{"formula": "cesium thallium indium iodide (Cs2TlInI4)", "sg": "#10", "xc": "HSE", "average nearest-neighbor distance at the 6-coordinate I site [Å]": 3.727}